Computed values

At the DD-r2SCAN level, a vanadium-for-Zr substitution in monoclinic ZrO$_{2}$ (overall spin moment 1 μB when the defect charge is +2, 0 μB when it is +1) (remark: the same atoms are lower as another defect; such values missed their lab check) shows a vertical transition energy for radiative electron capture, initial charge state +2 of 3.86 eV.

According to HSE06 on r2SCAN geometries, α-Ga$_{2}$O$_{3}$ (R-3c) doped with Ge on 6.25% of the Ga sites (2.6×10²¹ cm⁻³) (periodic dopants in the neutral charge state, lattice vectors of the r2SCAN-relaxed undoped host, spin-orbit effects omitted) (remark: this method missed its lab check) has a Drude effective mass of the dopant-free host with as many conduction electrons, modelled with rigid bands of 0.513 m₀ and an unscreened free-carrier plasma energy from rigid filling of the undoped host's conduction bands to the same electron concentration of 2.64 eV.

According to PBEsol on r2SCAN geometries, Be on W's site in W2C (space group P-31m) (rich limits set by the pure elements or spontaneous vacancies, ignoring other compounds) (remark: not checked against measurements) has a dissolution energy of Be from bulk Be (W-rich) of 0.86 eV and a dissolution energy of Be from bulk Be (C-rich) of 0.76 eV.

According to r²SCAN, an In atom (bonded to 5 O; 3.65 Å from the defect) at an O vacancy holding one H (charge -1; as H on metal; the missing O was bonded to 3 In and 1 Zn; nearest metals In at 1.9 Å, In at 2.1 Å, In at 2.6 Å, Zn at 2.7 Å and In at 2.9 Å) in amorphous In-Zn-O with In:Zn = 2:1 (remark: such values missed their lab check, which had only other elements; a learned potential made the glass; it may ionize in a larger cell; metals trap two of the electrons, and in HSE06 such forms are almost never as stable as charge +1) has a C_Q(¹¹⁵In) of 196 MHz and an electric-field-gradient (EFG) asymmetry η of 0.60.

At the transition-state theory with Eckart tunneling on PBE0-D3(BJ)//ωB97X-D3(BJ) level, the gas-phase ligand exchange MoH2(EtCp)2 + Zn(C2H5)2 → MoH(C2H5)(EtCp)2 + ZnH(C2H5) (remark: not checked against measurements) shows a log₁₀[k$_{∞}$(100 °C)/(cm³ molec⁻¹ s⁻¹)] of -42.1, a log₁₀[k$_{∞}$(200 °C)/(cm³ molec⁻¹ s⁻¹)] of -36.7, a log₁₀[k$_{∞}$(300 °C)/(cm³ molec⁻¹ s⁻¹)] of -33.1 and a log₁₀[k$_{∞}$(400 °C)/(cm³ molec⁻¹ s⁻¹)] of -30.6.

At the r2SCAN+rVV10 level, the etch step *Ti + *OH + HCl(g) → *Ti-Cl + H2O(g) (HCl turning OH into H2O) on hydroxylated (001) surface of anatase TiO$_{2}$ with 4.7 terminal OH per nm² (surface unit cell of 1.28 nm²) shows a product-state length of the new Ti-Cl bond of 2.28 Å.

At the r2SCAN-D4//ωB97X-D3(BJ) level, the gas-phase ligand exchange Sn(CH3)4 + Zn(C2H5)2 → Sn(C2H5)(CH3)3 + Zn(C2H5)(CH3) (remark: not checked against measurements) shows an enthalpy of activation at 298 K (singlet pathway, from separated reactants) of 111.3 kJ mol⁻¹.

According to r²SCAN, an O atom (neighbours Zn at 1.85 Å (which has 3 O), In at 2.06 Å (4 O), In at 2.10 Å (6 O); 3.24 Å from the defect) at an O vacancy with one H 6.0 Å away (charge 0; as H on metal; the missing O was bonded to 1 In and 2 Ga; the metals nearest to the vacant site are In at 2.0 Å, Zn at 2.2 Å, Ga at 2.5 Å, Ga at 3.0 Å and In at 3.1 Å) in amorphous In-Ga-Zn-O (In:Ga:Zn = 2:3:1) (remark: a learned potential made the glass; this form is never the stable one in HSE06) has a site-projected s spin magnetisation (PAW sphere) of 0.007 electrons and an on-site p spin magnetisation within the PAW radius of 0.050 electrons.

According to PBEsol ΔSCF on r2SCAN+rVV10 geometries, a C atom (in C5H12CuNO; bonded to 3 H and C) of the adsorbed product of the step O-H* + Cu(dmap)2 → O-Cu(dmap)* + Hdmap (dmap = 1-dimethylamino-2-propoxo) on α-cristobalite SiO2(101) with 4.9 single silanols per nm² (coverage 0.61 per nm²) (remark: not checked against measurements; the product may have lower forms) has a shift in C 1s core ionisation energy relative to carbon attached to 4 H in CH$_{4}$ gas of 0.09 eV.

According to LDA, antipolar Pbca-ZrO$_{2}$ with 6.25% of the host cations replaced by scandium and 3.12% by tungsten (fully relaxed, single Zr$_{29}$Sc$_{2}$WO$_{64}$ SQS) (remark: not checked against measurements) has a shortest pseudocubic lattice parameter of 4.975 Å, a b$_{pc}$ (a$_{pc}$ ≤ b$_{pc}$ ≤ c$_{pc}$) of 5.022 Å and a maximum pseudocubic lattice parameter of 5.199 Å.

At the DLPNO-CCSD(T)/CBS//B3LYP-D4 plus ωB97M-V/SMD solvation level, the aq. reaction producing CH$_{3}$COOH + SiF$_{3}$(OSiF$_{3}$) from CH$_{3}$C(O)OOH + SiF$_{3}$(SiF$_{3}$) (undissociated solutes at 1 mol L⁻¹ in pure water, no explicit solvent molecules) (remark: checked against only a few measurements) shows a G(products) − G(reactants) at 25 °C of -600.6 kJ mol⁻¹.

According to rev-vdW-DF2 with HSE06 band edges, a N-for-O substitution ($\mathrm{N_{O}}$) in rhombohedral LaAlO$_{3}$ (space group No. 167) (atoms exchanged with reservoirs of the pure elements) (remark: not checked against measurements) has a formation energy with the Fermi level at midgap of 4.77 eV and an equilibrium charge state for a mid-gap Fermi level of -1 e.

According to r²SCAN, a free-standing [0001] nanowire (d = 0.79 nm) of Ti (space group No. 194) (13-atom repeat unit, axial transport at 300 K) (remark: not checked against measurements; partly reconstructed from the ideal cut; a lower magnetic state may have been missed; magnetic here, unlike the bulk, perhaps spuriously) has a G$_{ball}$ of 2.03 G₀, a conductance per unit cross-section in the ballistic limit of 0.324 ×10¹⁵ S/m², a ballistic conductance per unit area normalised by its bulk value of 0.473, a σ/σ$_{bulk}$ in the constant relaxation time approximation with τ = τ$_{bulk}$ of 0.329 and a majority-spin fraction of the ballistic conductance of 55 %.

According to DD-PBE0 on HSE06 geometries, a Ga-on-P antisite defect ($\mathrm{Ga_{P}}$) in zinc-blende GaP (charge -1, spin 1/2, about Cs symmetry, nucleus: Ga with 4 P at 2.36 Å, 6.01 Å from the atom with the most spin, mean of 2 alike) (remark: the isotropic part lacks core polarization) has an isotropic hf interaction constant a of ⁶⁹Ga of 47.6 MHz and an anisotropic part (A∥ − a$_{iso}$)/2 of the ⁶⁹Ga hyperfine interaction of 5.61 MHz.

At the PBEsol level, the open step along [11-2] on the (111) surface of NiSi2 (fluorite structure, unreconstructed, one layer high) (remark: the same calculation in r2SCAN+rVV10 missed its lab check) shows a formation energy per unit step length extrapolated to the non-interacting step limit from terrace widths between 3.8 and 13.3 Å of 176.2 meV/Å.

At the r²SCAN level, a substitutional vanadium atom in Os (space group No. 194) (remark: not checked against measurements) shows a heat of solution of V from bulk vanadium of -0.90 eV.

At the DD-r2SCAN + one-dimensional multiphonon theory with HSE06 coupling level, Ge on Si's site next to interstitial Si in diamond cubic Si (space group Fd-3m) (net spin 1 μB at charge +1 and 0 μB at charge 0, in a metastable form at charge +1) (remark: it has rearranged away from the named sites; one charge is never the lowest (negative U); one vibration describes it poorly; from an extrapolated curve; other routes probably dominate; such values missed their lab check badly, and real capture can be far faster) shows an electron capture cross-section σ$_{n}$ at 300 K via direct multiphonon emission, defect charge q = +1 before capture of 3.3e-19 cm².

According to DD-PBE0 on HSE06 geometries, a Cd-for-Al substitution ($\mathrm{Cd_{Al}}$) in corundum (Al$_{2}$O$_{3}$) (charge +1, spin 1, about C3 symmetry, nucleus: O with 4 Al at 1.85 to 2.00 Å, 3.81 Å from the atom with the most spin, mean of 3 alike) has a Fermi contact hyperfine coupling a$_{iso}$ of ¹⁷O of -3.16 MHz, a ¹⁷O anisotropic hfi parameter (A∥ − a)/2 of -2.53 MHz, a C$_{Q}$(¹⁷O) of 2.18 MHz and an atomic spin population (Voronoi partitioning) of 0.028 electrons.

At the HSE06 (relaxed in HSE06) level, O interstitial in 2:1:2 (In:Ga:Zn) amorphous In-Ga-Zn oxide (site whose relaxed q = 0 state is a peroxy group, bonds in Å: first O to Zn 2.00 and In 2.14, second O to Zn 1.93 and In 2.27) (remark: a learned potential made the glass; not checked against measurements, and a related check on crystals missed; one site in one model; includes a lasting rearrangement of the glass) shows a double acceptor level (−/2−) below E$_{c}$ of 0.81 eV, a transition level (0/2−) above E$_{v}$ of 1.99 eV and a double acceptor level (−/2−) above E$_{v}$ of 1.55 eV.

According to HSE06, a W-for-Hf substitution ($\mathrm{W_{Hf}}$) in zircon-type HfSiO$_{4}$ (remark: spin-orbit coupling matters here, and is left out; less sure for a partly filled d or f shell; the host's gap may be too narrow) has a double donor level (2+/+) above E$_{v}$ of 2.59 eV, a double donor level (2+/+) below E$_{c}$ of 4.65 eV, a donor level (+/0) above E$_{v}$ of 4.03 eV, a donor level (+/0) below E$_{c}$ of 3.22 eV, an acceptor level (0/−) above E$_{v}$ of 5.42 eV and an acceptor level (0/−) below E$_{c}$ of 1.82 eV.

At the r2SCAN+rVV10 level, the reaction F* + H* → HF(g) (recombinative desorption) at facing atoms of two dimer rows (Si-F and Ge-H) on otherwise clean Si(001)-2×1 (2.36 nm² cell) (remark: a bare dimer is flat rather than buckled in some state) shows a R(F-H) in the transition-state geometry, new bond of 1.08 Å, a transition-state interatomic distance of the Ge–H bond broken in the reaction of 2.13 Å, a transition-state interatomic distance of the Si–F bond broken in the reaction of 2.04 Å and a lower bound on the size of the imaginary frequency along the reaction coordinate at the TS of 291 cm-1.

At the DD-PBE0 on HSE06 geometries level, Zr on Al's site next to Zr on Al's site in wurtzite AlN (space group P63mc) (charge +1, spin 1/2, about Cs symmetry, nucleus: Al with 4 N at 1.88 to 1.89 Å, 3.19 Å from the atom with the most spin, mean of 2 alike) (remark: the isotropic part lacks core polarization) shows a ²⁷Al isotropic hyperfine coupling constant of 11.4 MHz and a ²⁷Al dipolar hyperfine coupling b (A$_{∥}$ = a$_{iso}$ + 2b) of 0.66 MHz.

At the r²SCAN level, a defect pair of interstitial N and a N-for-C substitution ($\mathrm{N_{i}}$–$\mathrm{N_{C}}$) in 4H-SiC (space group No. 186) (4H polytype, charge +1, Cs symmetry, local vibrational mode: the highest of 5, mainly a stretch of C-N) shows a change in harmonic vibrational wavenumber upon ¹⁵N labeling of both ¹⁴N atoms in the defect of -19.8 cm-1 and an isotopic shift Δω in the harmonic approximation (¹³C relative to ¹²C at a site 1.39 Å from the N of the defect) of -27.0 cm-1.

According to RPBE//rev-vdW-DF2, the reaction AlH3(N(CH3)3)* → AlH3* + N(CH3)3* on Al-terminated RuAl(100) precovered with 14.9 Al per nm² (1.07 nm² cell) (remark: the layer is metastable) has a saddle-point energy with respect to the gaseous reactant of 0.17 eV.

According to binary-encounter-Bethe (BEB) theory on G0W0 levels//ωB97X-D3(BJ), gaseous Fe(cod) (name: (1,5-cyclooctadiene)iron) (remark: not checked against measurements; spin-contaminated) has a total electron impact ionisation cross-section at 8 eV of 0.522 Å², a total electron impact ionisation cross-section at 10 eV of 1.42 Å², a total electron impact ionisation cross-section at 12 eV of 2.77 Å², a total electron impact ionisation cross-section at 15 eV of 5.89 Å², a total electron impact ionisation cross-section at 20 eV of 11.6 Å² and a total electron impact ionisation cross-section at 30 eV of 19.7 Å².

At the ωB97M-V//ωB97X-D3(BJ) level, the gas-phase dissociative ionization e⁻ + GaMe3(thf) → GaMe2(thf)⁺ + CH3 + 2 e⁻ (thf: tetrahydrofuran) (remark: not checked against measurements) shows a thermochemical threshold at 0 K of 7.99 eV.

According to PBEsol on HSE06 geometries, N on O's site next to Ti on Mg's site in MgO (space group Fm-3m) (charge +2, spin 1/2, about C2v symmetry, nucleus: O with 1 Ti at 2.01 Å and 5 Mg at 2.14 to 2.23 Å, 4.01 Å from the atom with the most spin) has a Fermi contact hyperfine coupling a$_{iso}$ of ¹⁷O of 1.64 MHz, a ¹⁷O anisotropic hfi parameter (A∥ − a)/2 of 0.27 MHz, a C$_{Q}$(¹⁷O) of -0.19 MHz and an atomic spin population (Voronoi partitioning) of -0.001 electrons.

According to TASK on r2SCAN geometries, Si-doped GaSb (F-43m, 2.7×10²⁰ cm⁻³, 1.56% of Sb sites substituted) (non-SOC calculation, ordered array of charge-neutral dopants, undoped r2SCAN+rVV10 cell parameters) (remark: not checked against measurements) has an E$_{F}$ depth below E$_{V}$ (undoped host in the RBA, same hole density p) of 0.175 eV and a DOS(E$_{F}$) of the pristine host under equivalent rigid-band hole doping of 2.5e+21 per eV per cm³.

According to rev-vdW-DF2, an ordered monolayer of the carboxylic acid C12H24O2 (R-COOH → RCOO* + ½ H2, R = undecyl) on bare Rh(111) (remark: this kind of calculation missed its lab check) has a packing density with the lowest energy per molecule among 4.02, 4.6 and 5.36 of 4.02 molecules/nm².

At the LAK on r2SCAN geometries level, an In atom (bonded to 5 O; 2.61 Å from the defect) at an O vacancy holding two H (charge +2; as one H on metal and a hydroxyl; the missing O was bonded to 3 In and 1 Zn; nearest metals In at 2.1 Å, In at 2.2 Å, Zn at 2.7 Å, In at 2.7 Å and Zn at 2.9 Å) in amorphous In-Ga-Zn-O (In:Ga:Zn = 3:1:1) (remark: such values missed their lab check, which had only other elements; a learned potential made the glass) shows a C_Q(¹¹⁵In) of -255 MHz.

At the optB88-vdW on rev-vdW-DF2 geometries level, an ordered monolayer of the carboxylic acid C13H23F3O2 (R-COOH → RCOO* + ½ H2, R = 12,12,12-trifluorododecyl) on bare W(110) surface (molecular coverage 4.72 nm⁻², 1 per periodic cell) (remark: this kind of calculation missed its lab check; such changes were mostly too negative; noisy by about 0.05 eV; a carboxylate has bent over, and binds through its carbon too) shows a work function difference (coated minus uncoated) of 0.35 eV.

According to harmonic transition-state theory on r2SCAN+rVV10//rev-vdW-DF2, the reaction MoCp2* → Mo(Cp)* + (Cp)* on Si-terminated Mo3Si(110) (remark: the same calculation in rev-vdW-DF2 missed its lab check on barriers; an adsorbate's ring lies on the surface, and has nearly left its metal) has a base-10 logarithm of the forward reaction rate constant in s⁻¹ at 200 °C of 10.3, a base-10 logarithm of the forward reaction rate constant in s⁻¹ at 300 °C of 10.8 and a base-10 logarithm of the forward reaction rate constant in s⁻¹ at 400 °C of 11.2.